Simulation summary

a single Cu adatom on Mo(110) with Si in a quarter of its top layer
functional: r2SCAN+rVV10
remark: the added element's arrangement is assumed
energy change on exchange with a surface atom: 0.225 eV

V_O near the a-Al2O3/a-In3GaZn2O8 interface, at a depth of 0.4 Å in amorphous Al2O3 from interface 2
functional: HSE
remark: one site in one model; one charge is only metastable; a nearby site is lower; a lower state of another sort isn't counted; includes a wider rearrangement of the stack; a lower structure may be missing; this method missed its lab check
transition level above valence band of amorphous In3GaZn2O8 (+2/+1): 3.37 eV
transition level above valence band of amorphous In3GaZn2O8 (+2/0): 2.69 eV

gas-phase dissociative electron attachment e⁻ + tBu-dad → (CH3)3CNCH⁻ + (CH3)3CNCH, parent molecule: 1,4-di-tert-butyl-1,4-diazabutadiene
functional: PBE0-D3(BJ)//ωB97X-D3(BJ)
remark: not checked against measurements
thermochemical threshold energy at 0 K: 3.36 eV

Si_db + O (site back-bonded to three Si) near the interface of a HfO2 film on a Si(001) substrate, 0.6 Å inside the Si from interface 1, where its top (001) surface meets HfO2
functional: r²SCAN
remark: one site in one model; shallow levels aren't counted; a lower structure may be missing; the passivant also bonds to other atoms
stable charge across the gap of Si: -1 e

gaseous GaH2Ph, name: dihydrido(phenyl)gallium
functional: ωB97M-V//ωB97X-D3(BJ)
remark: not checked against measurements
vertical ionization energy: 9.22 eV
adiabatic ionization energy: 8.89 eV
vertical electron affinity: 0.18 eV
adiabatic electron affinity: 0.35 eV
anion vertical detachment energy: 0.92 eV

the reaction CH3NH2* → CH3NH* + H* on Ni/Si-terminated NiSi(111)
functional: r2SCAN+rVV10//rev-vdW-DF2
remark: the same calculation in rev-vdW-DF2 missed its lab check
activation barrier from the adsorbed reactant: 0.87 eV
energy of the transition state relative to the gas-phase reactant: -0.83 eV

adsorbate-free Cu(111), surface Cu atom (bonded to 9 Cu, and to B and Cl of the adsorbate; 0.1 Å above the adsorbate-free surface's top heavy atom; one of 3 alike) beside intact adsorbed BCl3, 1.14 nm⁻² coverage
functional: r2SCAN+rVV10
shortest bond length Cu-Cu: 2.51 Å
longest bond length Cu-Cu: 2.56 Å
bond length Cu-B (to the adsorbate): 2.32 Å
bond length Cu-Cl (to the adsorbate): 2.46 Å

cubic BAs [F-43m], vacancy of B, net spin 1 μB at charge -2 and 0 μB at charge -3
functional: DD-r2SCAN
mass-weighted displacement ΔQ between the charge states (-2/-3): 1.39 amu^½ Å
largest displacement of an atom between the charge states (-2/-3): 0.08 Å

bare AlN(11-20) surface, reaction Be (adatom) + Al (top layer) → Be (top layer) + Al (adatom) (an adatom's exchange into the top layer), 1.07 nm² slab cell
functional: transition-state theory on rev-vdW-DF2//r2SCAN+rVV10
remark: not checked against measurements
log10 of the rate constant of crossing the barrier in s⁻¹ (1100 °C): 9.1
log10 of the rate constant of crossing the barrier in s⁻¹ (1350 °C): 9.7
log10 of the rate constant of crossing the barrier in s⁻¹ (1600 °C): 10.2

surface reaction cyclo[CH2CH2CH2CH2CH2CH2](ads) → cyclo[CH2CH2CH2CH2CH2CH](ads) + H(ads) on Rh(111)
functional: RPBE//rev-vdW-DF2
energy of the transition state relative to the gas-phase reactant: 1.27 eV

amorphous MoO3 with 4.1 × 10¹⁴ OH/cm² (model of Mo native oxide), H2 adsorbed, lateral cell area: 1.46 nm²
functional: transition-state theory on rev-vdW-DF2//r2SCAN+rVV10
remark: not checked against measurements; one patch of a glass that a learned potential made
log10 of the rate constant of molecular desorption in s⁻¹ (450 °C): 13.2

amorphous SiO2 with 4.1 OH/nm², reaction O-H* + Hf(NMe2)4 → O-Hf(NMe2)3* + HNMe2 (Hf(NMe2)4 = tetrakis(dimethylamido)hafnium) at a full inhibitor layer of 2,2,6,6-tetramethyl-3,5-heptanedione (enol) (bound by Hthd + OH* → C11H19O2* + H2O; 1.4 per nm²), lateral cell area: 1.45 nm²
functional: rev-vdW-DF2//r2SCAN+rVV10
remark: not checked against measurements; one patch of a glass that a learned potential made; the reference layer relaxed to a lower form; the slab has a lower form
reaction energy (from the separated reactants to the adsorbed products): -0.28 eV
reaction energy (from the separated reactants to the separated products): -0.39 eV

an N dangling bond (backed by three Ga) near the interface of Si3N4 on GaN(1-100), 1.0 Å into the GaN from interface 2, total charge 0, reaction: N• + H2 → N-H + H
functional: HISS
remark: one path at one site in one model; the start was held apart, and is no minimum; not checked against measurements
reaction energy (final less initial state): -1.14 eV

reaction TaI5(g) + 13/4 SiH4(g) → TaSi2(s) + 5/4 SiI4(g) + 13/2 H2(g)
functional: CCSD(T) with measured sublimation enthalpies and rev-vdW-DF2's formation energy of the solid
reaction enthalpy at 298 K: -2.15 eV

Ag [Fm-3m], unsupported (111) film with a thickness of 4.98 nm, made, at 300 K, for charge transport in the [1-21] direction in a slab of 21 atomic planes
functional: RPBE on rescaled r2SCAN geometries
remark: not checked against measurements
ballistic conductance per width: 52.9 G₀/nm
ballistic conductance per cross-sectional area: 0.804 ×10¹⁵ S/m²
ratio to the bulk's ballistic conductance per area: 0.969
ratio to the bulk's conductivity (at the same constant relaxation time): 0.953

amorphous Si40O70 (SiOₓ, x = 1.75), reaction Si-O + HF → Si-F + H-O of one molecule with one Si-O bond, site selected as typical, Si–O distance 1.62 Å, first shell of 4 O for the attacked Si and 2 Si for the leaving O, Si–O–Si = 125°
functional: transition-state theory on r2SCAN+rVV10
remark: not checked against measurements; the glass is a bond-switching model; may be several orders of magnitude too high; the attacked bond doesn't fully break; no tunnelling or back reaction
log10 of the rate constant in s⁻¹ (once the molecule is beside the bond, 25 °C): -9.2
log10 of the rate per bond in s⁻¹ (in equilibrium with the gas at 1 bar, 25 °C): -9.2